DFT results

According to GLLB-SC, Na2WO4 [Fd-3m] (at 5 GPa) has a calculated E_gap of 7.66 eV. At the PBE level, TaNb3C2N2 [Pmm2] (-0.75% biaxial strain in the (100) plane) shows a cell volume per atom of 10.8 Å³ per atom. According to PBE0@PBE, tantalum(V) oxide (Ta₂O₅) [Cmmm, No. 65] (biaxial ε_∥ = -1.2%, (010) plane) has a calculated E_gap of 4.75 eV. In the lab, unstrained Ta2O5 (phase not stated) shows a band gap of 4.1 eV (approximate value). According to PBE, AuLi₇O₄ [R3̄m, No. 166] has a CBM effective mass of 1.60 m₀. According to LDA, an isolated sheet of Pt₂SeTe (using the Pt₂STe cell parameters) (remark: without LO-TO splitting) has a highest phonon wavenumber at q = 0 (without LO–TO splitting) of 207 cm-1. At the LDA level, rutile TiO2 [P42/mnm] shows a static ε_r of 179.2. When it is measured, the static permittivity is 173 (rutile, single crystal, along the principal crystal axis). At the LDA level, rhombohedral elemental antimony (shear strain of +2.25% between the [0001] and [11̄00] directions) (remark: doubtful: the k-mesh, or the interpolation on it, may be too coarse) shows an electronic DOS in a window of about ±0.2 eV centered on the Fermi energy of 0.081 states/eV per atom. At the PBE level, VW₂NbS₈ [Pmm2, No. 25] shows a magnetization M of 0.11 μB per atom. At the PET-OMat-S (machine-learned potential) level, Al₃PAs₂ [I4̄m2, No. 119] shows a B_0 of 72 GPa. According to PBEsol, Hg2ZnN2 [I4/mmm] has an electronic DOS in a window of about ±0.2 eV centered on the Fermi energy of 0.252 states/eV per atom. According to GW (G0W0@PBE), wurtzite zinc(II) sulfide [P6₃mc, No. 186] (B4-type starting model) has a calculated E_gap of 3.22 eV. In the lab, ZnS (P63mc) shows a band gap of 3.91 eV (2H, 2 K, gap at Gamma). At the PBEsol level, hafnium titanate (HfTiO₄) [C2/m, No. 12] (biaxial ε_∥ = -0.8%, (001) plane) shows a CBM effective mass of 0.79 m₀. According to LDA, tellurium (Te) [Pm3̄m, No. 221] (biaxial ε_∥ = -2.4%, (001) plane) (remark: doubtful: it includes the strain energy of another functional's geometry) has an elastic strain energy of -0.738 meV per atom. At the PBE level, FeIrNi₂ [Pmm2, No. 25] (at 3 gigapascals) shows a calculated E_gap of 0.00 eV. At the HSE03 level, ZnInAlO4 [Imma] shows a calculated minimum vertical band gap of 3.607 eV. According to LDA, AgGaSeTe [R3m] (remark: doubtful: it includes the strain energy of another functional's geometry) has a ΔH_f of 0.00 eV/atom.